Simulation summary

ZnIr6Ti5 (No. 71), (001) surface, 12.3 Å film by r²SCAN → surface energy 2.56 J/m^2
fluorite-type Ga2Au, (111) surface, 10.5 Å film by DFT-LDA (remark: doubtful: it includes the strain energy of another functional's geometry) → surface energy 0.89 J/m^2
CdRb2F4 (No. 139), (001) surface, 13.8 Å film by r2SCAN+rVV10 → surface energy 0.29 J/m^2
Al4CoRh2Ir (No. 166), (11-20) surface, 8.3 Å film by r2SCAN+rVV10 (remark: doubtful: it includes the strain energy of another functional's geometry) → surface energy 2.40 J/m^2
InZnAg2 (No. 139), (100) surface, 4.1 Å film by r2SCAN+SOC (remark: doubtful: it includes the strain energy of another functional's geometry) → surface energy 0.78 J/m^2
AlCoIrHf (No. 216), (110) surface, 6.5 Å film by DFT-LDA (remark: doubtful: it includes the strain energy of another functional's geometry) → surface energy 2.23 J/m^2
SnPd4Mg5 (No. 123), (110) surface, 6.6 Å film by SevenNet-l3i5 (machine-learned potential) → surface energy 0.80 J/m^2
lanthanum indate (LaInO3) (No. 11), (010) surface, 8.2 Å film by rVV10 (remark: doubtful: it includes the strain energy of another functional's geometry) → surface energy 1.03 J/m^2
In4Ag (No. 87), (001) surface, 4.9 Å film by HISS (remark: doubtful: it includes the strain energy of another functional's geometry) → surface energy 0.47 J/m^2
AlNiCoTa (No. 216), (110) surface, 4.2 Å film by HISS (remark: doubtful: it includes the strain energy of another functional's geometry) → surface energy 2.26 J/m^2
Ti2Se3 (No. 11), (010) surface, 8.8 Å film by r²SCAN → surface energy 0.73 J/m^2
Al5NAs4 (Cm), (010) surface, 5.8 Å film by DFT-LDA (remark: doubtful: it includes the strain energy of another functional's geometry) → surface energy 0.91 J/m^2
potassium chromium disulfide (KCrS2) (No. 164), (11-20) surface, 3.6 Å film by GGA-PBEsol → surface energy 0.46 J/m^2
Sc8AgGa2 (C2/m), (110) surface, 13.3 Å film by HSE12 (remark: doubtful: it includes the strain energy of another functional's geometry) → surface energy 1.36 J/m^2
cesium hexachlororuthenate(IV) (Cs2RuCl6) (No. 225), (110) surface, 10.7 Å film by GGA-PBEsol → surface energy 0.11 J/m^2
TiSc2B6 (No. 191), (10-10) surface, 13.9 Å film by r²SCAN → surface energy 3.06 J/m^2
scandium(III) telluride (Sc2Te3) (No. 167), (0001) surface, 9.9 Å film by SCAN+rVV10 (remark: doubtful: it includes the strain energy of another functional's geometry) → surface energy 0.14 J/m^2
L12 Ir3Ti, (111) surface, 4.4 Å film by HSE (remark: doubtful: it includes the strain energy of another functional's geometry) → surface energy 2.71 J/m^2
GaPdMg (No. 189), (10-10) surface, 14.9 Å film by vdW-DF-cx (remark: doubtful: it includes the strain energy of another functional's geometry) → surface energy 1.38 J/m^2
CuZr8 (No. 139), (100) surface, 9.5 Å film by EAM (force field) → surface energy 1.46 J/m^2
Al2In3NP4 (No. 8), (010) surface, 3.9 Å film by HSE12+SOC (remark: doubtful: it includes the strain energy of another functional's geometry) → surface energy 0.62 J/m^2
Zn2La3 (No. 139), (101) surface, 3.7 Å film by r2SCAN+rVV10 → surface energy 1.06 J/m^2
Sn4CuPd2 (No. 166), (0001) surface, 9.0 Å film by SOGGA (remark: doubtful: it includes the strain energy of another functional's geometry) → surface energy 0.94 J/m^2
CuPd3 (No. 194), (0001) surface, 8.9 Å film by MEAM (force field) → surface energy 1.34 J/m^2